{"compound": "YCoSb2", "space_group": "P4/nmm", "system": "neutral hydrogen in an interstitial position, 32 atoms per supercell, pure elements as reference", "method": "PET-OMat-S (machine-learned potential)", "formation energy [eV]": 0.35}